With r2SCAN meta-GGA, we obtain for a (110)-oriented surface of Ru2CoNi2Al5 intermetallic [P4/mmm, no. 123] (8.3 Å film) a vacuum work function of 4.88 eV.

Calculations on the (001) surface of Ta2Pd [P4/nmm] (9.3 Å film) with HSE06 hybrid DFT yield a vacuum work function of 4.42 eV.

Calculations on a (10-10)-oriented surface of YScN2 (yttrium scandium nitride) [R-3m, no. 166] (6.7 Å film) with GGA-PBEsol (remark: doubtful) yield a vacuum work function of 3.33 eV.

Calculations on the (100) surface of Ru3RhAl4 [I4/mmm] (4.2 Å film) with HSE06 hybrid DFT yield a vacuum work function of 4.70 eV.

With HSE12s, we obtain for the (001) surface of TiNb4C4 [I4/m] (6.7 Å film) a vacuum work function of 3.46 eV.

With WC, we obtain for the (110) surface of Y5Ru4Ga [P4/mmm] (9.6 Å film) a vacuum work function of 3.17 eV.

Calculations on the (100) surface of PtSnTe [Pca21] (13.0 Å film) with GGA-PBEsol yield a vacuum work function of 4.60 eV.

With HSE06 hybrid DFT, we obtain for a (100)-oriented surface of Y2Ni2Cu3 intermetallic [C2/m, no. 12] (4.4 Å film) a vacuum work function of 2.95 eV.

With GGA-PBEsol, we obtain for a slab model of the (100) surface of Ta4W intermetallic (about 7 Å thick ({210} on the underlying cubic axes)) a vacuum work function of 4.09 eV.

With HSE06 hybrid DFT, we obtain for the (111) surface of Cu3Zn [Pm-3m] (4.2 Å film) (remark: doubtful) a vacuum work function of 4.33 eV.

With r2SCAN meta-GGA, we obtain for a (110)-oriented surface of Y5PtZn4 intermetallic [P4/mmm, no. 123] (10.0 Å film) a vacuum work function of 3.45 eV.

Calculations on a (010)-oriented surface of Au2Cu intermetallic [Pnma, no. 62] (4.0 Å film) with WC yield a vacuum work function of 4.99 eV.

With HSE06 hybrid DFT, we obtain for a (0001)-oriented surface of Cu2Ni3Ge2 (copper nickel germanide) [R-3m, no. 166] (12.3 Å film) a vacuum work function of 4.11 eV.

With r2SCAN+SOC, we obtain for the (100) surface of TiTa2Nb2 [C2/m] (20.0 Å film) a vacuum work function of 3.89 eV.

With GGA-PBEsol, we obtain for a (100)-oriented surface of SrPtCuAs2 (strontium platinum copper arsenide) [P4/nmm, no. 129] (6.5 Å film) a vacuum work function of 4.12 eV.

With r2SCAN meta-GGA, we obtain for a (11-20)-oriented surface of MgLaNi2P2 (magnesium lanthanum nickel phosphide) [P-3m1, no. 164] (5.9 Å film) a vacuum work function of 3.71 eV.